{"compound": "gas-phase dissociative electron attachment e⁻ + HtBu-amd → (CH3)2CNHC(CH3)NC(CH3)3 + CH3⁻", "system": "parent molecule: N,N'-di-tert-butylacetamidine", "method": "B2GP-PLYP-D3(BJ)//ωB97X-D3(BJ)", "remark": "not checked against measurements", "thermodynamic energy threshold E_thr at 0 K [eV]": 3.47}
{"compound": "amorphous HfO2 with 6.7 OH per nm²", "system": "reaction O-H* + Hf(OtBu)4 → O-Hf(OtBu)3* + tBuOH (Hf(OtBu)4 = tetrakis(tert-butoxo)hafnium) at a full inhibitor layer of butylphosphonic acid (bound by BuPO3H2 + OH* → PC4H10O3* + H2O; 3.3 per nm²), 1.19 nm² cell", "method": "rev-vdW-DF2//r2SCAN+rVV10", "remark": "not checked against measurements; crowded by its periodic images; from a constrained structure, not a true saddle; one patch of a glass that a learned potential made; other bonds change too", "activation barrier from the adsorbed state [eV]": 7.36}
{"compound": "OH-terminated a-MoO3 (4.1 OH/nm²) as a model for molybdenum native oxide", "system": "reaction O-H* + Ru(tmm)(CO)3 → O-Ru(CO)3(tmm·H)* (Ru(tmm)(CO)3 = tricarbonyl(trimethylenemethane)ruthenium) at a full inhibitor layer of (dimethylamino)trimethylsilane (bound by SiMe3(NMe2) + H* → SiC3H9* + C2H7N; 2.7 per nm²), less one molecule per cell,, supercell area of 1.46 nm²", "method": "HSE06-D3(BJ)//r2SCAN+rVV10", "remark": "not checked against measurements; from a constrained structure, not a true saddle; one patch of a glass that a learned potential made", "TS energy relative to separated reactants [eV]": 0.05, "increase in TS energy caused by the inhibitor, relative to the uninhibited surface, each at its best site [eV]": 0.06}
{"compound": "hexagonal ZnO (P63mc) with Si substituting for 2.78% of the Zn atoms (1.2×10²¹ cm⁻³)", "system": "neutral dopants in a periodic supercell, undoped r2SCAN lattice parameters, without SOC", "method": "HSE06 on r2SCAN geometries", "remark": "this method missed its lab check", "theoretical doped-minus-undoped band gap difference using the host-like band edges [eV]": -0.295}
{"compound": "hydrogenated amorphous silicon carbonitride (SiCN:H) with 21% H (modelled as Si46N32C26H28)", "system": "reaction Si-C + HF → Si-F + H-C of one molecule with one Si-C bond, at one 2.03 Å bond picked for a low transition state, with the attacked Si bonded to 2 N and 2 C, and the leaving C to 4 Si at angles of 112°, 121° and 131° to the bond", "method": "r2SCAN+rVV10", "remark": "barely checked against measurements; the glass is a bond-switching model; this glass's gap and easiest reactions may be those of defects; probably about 0.2 eV too low, to judge by coupled cluster on molecules", "reaction barrier measured from the free molecule and the empty glass [eV]": 0.16, "reaction barrier measured from the molecule's most stable state beside the bond [eV]": 0.30}
{"compound": "α-cristobalite SiO2(101) with 4.9 single silanols per nm²", "system": "Sn atom (in C4H12N2Sn; bonded to 2 N, and to O of the surface) of the adsorbed product of the step O-Sn(NMe2)3* + H → O-Sn(NMe2)2* + HNMe2 (earlier: Sn(NMe2)4 binds at O-H and loses NMe2 as HNMe2), coverage 0.61 per nm²", "method": "r2SCAN on r2SCAN+rVV10 geometries", "remark": "the product may have lower forms", "ground-state q_Bader(Sn) [e]": 1.45, "Sn Bader charge (core-hole state, incl. hole charge) [e]": 1.81, "local spin moment ms(Sn) in the ground state [μ_B]": 0.12, "m_spin at the Sn site (core hole present) [μ_B]": 0.01, "number of electrons gained by the adsorbate on core-hole formation from Bader analysis, which overestimates the charge transfer": 0.18}
{"compound": "the reaction SiClF2* → SiClF* + F* on Co/Si-terminated CoSi(100)", "method": "RPBE//rev-vdW-DF2", "remark": "not checked against measurements", "ΔE_rxn (species adsorbed separately) [eV]": 0.65}
{"compound": "HfSiO4", "space_group": "I41/amd", "system": "vacancy of Si, net spin 4 μB at charge +2 and 3 μB at charge +1, in a metastable form at charge +1", "method": "HSE06 + one-dimensional multiphonon theory", "remark": "the same atoms are lower as another defect; depends on where the coupling is taken; such values missed their lab check badly, and real capture can be far faster", "direct non-radiative multiphonon capture cross-section for holes at room temperature, defect initially in charge state +1 [cm²]": 8.3e-23, "direct non-radiative multiphonon capture cross-section for holes at 150 K, defect initially in charge state +1 [cm²]": 2.6e-24, "direct non-radiative multiphonon capture cross-section for holes at 450 K, defect initially in charge state +1 [cm²]": 4.6e-22, "hole capture coefficient Cp at room temperature by direct multiphonon capture, initial charge state +1 [cm³/s]": 5.1e-16, "Ea(σp) near 300 K, q = +1 before capture [eV]": 0.12}
{"compound": "perovskite-structured KTaO3", "system": "(001) film, -1% epitaxial strain, P4mm structure, pseudocubic cell with a ≤ b", "method": "PBEsol", "remark": "not checked against measurements; functionals disagree on how polar it is; the cell is polar, so this may be a frozen ferroelectric's response; the soft mode is very sensitive to the pseudopotentials", "P_ionic from formal oxidation states [μC/cm²]": 9.8}
{"compound": "wurtzite ZnO", "space_group": "#186", "system": "Pd-on-Zn substitution (Pd_Zn), overall spin moment 3 μB when the defect charge is +1, 2 μB when it is 0", "method": "HSE06", "remark": "such barriers missed their lab check, and real ones can be far lower", "Marcus barrier for electron capture in charge state +1 [eV]": 0.11, "height of the crossing point above the initial-state minimum in the configuration coordinate diagram, hole capture at q = 0 [eV]": 0.06, "Eb (Marcus), hole capture, q = 0 [eV]": 0.04}
{"compound": "an isolated pair of neutral Mg and P atoms", "system": "lowest electronic state found, relative to the separate atoms", "method": "scalar-relativistic LDA", "remark": "not checked against measurements", "interaction potential at an internuclear distance of 0.4 Å [eV]": 867.5, "interaction potential at an internuclear distance of 0.45 Å [eV]": 667.9, "interaction potential at an internuclear distance of 0.5 Å [eV]": 516.1, "interaction potential at an internuclear distance of 0.6 Å [eV]": 291.7, "interaction potential at an internuclear distance of 0.7 Å [eV]": 170.9, "interaction potential at an internuclear distance of 0.8 Å [eV]": 105.5}
{"compound": "gas-phase reaction SiHBr3 → SiHBr2 + Br", "method": "a collision-limit estimate on r2SCAN-D4//PBE0-D3(BJ) with Lindemann falloff", "remark": "not checked against measurements", "log10 of the upper limit to the rate constant in s⁻¹ at 300 °C in 100 Pa of N2": -17.8}
{"compound": "electron-induced heterolytic cleavage MoO2I2 → MoO2I⁺ + I⁻ in the gas phase", "method": "B2GP-PLYP-D3(BJ)//ωB97X-D3(BJ)", "remark": "not checked against measurements", "thermodynamic energy threshold E_thr at 0 K [eV]": 8.94}
{"compound": "the reaction HCN* → CN* + H* on Ni(111)", "method": "RPBE//rev-vdW-DF2", "transition-state energy relative to the adsorbed reactant [eV]": 1.09, "energy of the activated complex relative to the reactant in the gas phase [eV]": 0.26}
{"compound": "OH-covered 4H-SiC(0001) (one OH on each outermost Si)", "system": "etch step (*C)3Si(OH) + HF(g) → (*C)2SiF(OH) + *CH (HF breaking the Si-C back bond), in-plane cell area of 0.98 nm²", "method": "rev-vdW-DF2//r2SCAN+rVV10", "remark": "r2SCAN+rVV10 missed its lab check on barriers; on the hexagonally stacked one of this polytype's two terraces", "activation energy from the adsorbed state [eV]": 3.46, "barrier height relative to the separated reactants [eV]": 2.96, "Ea,rev [eV]": 1.46}
{"compound": "a-InGaZnO (In:Ga:Zn = 1:1:2)", "system": "O atom (neighbours Zn at 1.96 Å (which has 3 O), Zn at 2.02 Å (4 O), In at 2.19 Å (6 O), Ga at 2.23 Å (6 O), In at 2.37 Å (4 O); 3.15 Å from the defect) at an O vacancy holding one H (charge 0; as H on metal; the missing O was bonded to 2 Ga and 1 Zn; nearest metals In at 1.9 Å, Zn at 2.2 Å, Ga at 2.7 Å, In at 3.0 Å and Ga at 3.1 Å)", "method": "HSE06 on r2SCAN geometries", "remark": "a learned potential made the glass; it may ionize in a larger cell; this form is never the stable one in HSE06", "integrated s spin density within the atom's PAW sphere [electrons]": 0.012, "p contribution to the atom's net spin in its projector augmented-wave (PAW) sphere [electrons]": 0.091}